Simulation summary

r2SCAN+rVV10 gives W(110) under 1.5% of biaxial tension an ε_d (surface-layer W, E_F = 0) of 0.03 eV.